First-principles data

ordered Ba0.5Sr0.5RhCoSn2 (space group Imma, #74) was studied in HSE06, where its volume equals 21 Å³/atom.

Within PBEsol, Mn3Co4Ga (space group I4/mmm) (remark: doubtful: it relaxed to a cell whose proportions differ from the given one's by over 8%) is found to have a volume of 11 Å³/atom.

TiTaCo2AlNi3 (space group Pmm2) was studied in PBEsol, where its volume equals 12 Å³/atom.

Within r²SCAN+D3(BJ), Mo3TeSSe4 (space group Cm) is found to have a volume of 21 Å³/atom.

Within r²SCAN, monoclinic Al$_2$In$_4$N$_5$As (space group Cm, no. 8) is found to have a volume of 15 Å³/atom.

Within HSE06, Hf2Ni3 (space group Cmce) is found to have a volume of 15 Å³/atom.

tetragonal BaCa$_3$Mg$_4$P$_4$H$_4$ (space group I4mm, no. 107) was studied in HSE06, where its volume equals 19 Å³/atom.

TiCrAs (space group P-62m) was studied in CHGNet 0.3.0 (machine-learned potential), where its volume equals 14 Å³/atom.

Within PET-OMat-S (machine-learned potential), tetragonal Li$_4$OBr$_2$ (space group I4/mmm, no. 139) is found to have a volume of 15 Å³/atom.

Within PBEsol, orthorhombic Rb$_2$ZrBr$_3$Cl$_3$ (space group Fmm2, no. 42) is found to have a volume of 31 Å³/atom.

monoclinic Zr$_2$WTiTe$_8$ (space group C2/m, no. 12) was studied in r²SCAN+rVV10, where its volume equals 28 Å³/atom.

Within SOGGA, tetragonal RhPtAl$_2$ (space group P4/mmm, no. 123) is found to have a volume of 14 Å³/atom.

tetragonal CaPdNiP$_2$ (space group I-4m2, no. 119) was studied in PBEsol, where its volume equals 15 Å³/atom.

Within PET-OMAD-S (machine-learned potential), triclinic Ag$_2$B$_2$SSe$_3$ (space group P1, no. 1) is found to have a volume of 18 Å³/atom.

Within r²SCAN, monoclinic Co$_5$NiAl$_6$ (space group P2/m, no. 10) is found to have a volume of 11 Å³/atom.

monoclinic Mg$_2$Ni$_{10}$AsP$_3$ (space group C2, no. 5) was studied in PBEsol, where its volume equals 12 Å³/atom.

trigonal La$_9$CoNi$_2$Bi$_3$ (space group P-3m1, no. 164) was studied in MACE-MPA-0 (machine-learned potential), where its volume equals 31 Å³/atom.

orthorhombic CoPdPt$_3$Ni$_4$ (space group Fmm2, no. 42) was studied in EAM (force field), where its volume equals 12 Å³/atom.

cubic LaFeF$_6$ (space group Fm-3m, no. 225) was studied in HSE06, where its volume equals 19 Å³/atom.

Within optPBE-vdW, orthorhombic MgZn$_3$S$_2$Te$_2$ (space group Pmm2, no. 25) is found to have a volume of 26 Å³/atom.

tetragonal Ta$_8$Mo (space group I4/mmm, no. 139) was studied in PBEsol, where its volume equals 17 Å³/atom.

Within r²SCAN+rVV10, In3Se2S2 (space group C2/m) is found to have a volume of 24 Å³/atom.

monoclinic ZnPSeS$_2$ (space group C2/m, no. 12) was studied in rVV10, where its volume equals 22 Å³/atom.

Within PET-OMAD-S (machine-learned potential), orthorhombic SrPbGeSe$_4$ (space group Ama2, no. 40) is found to have a volume of 28 Å³/atom.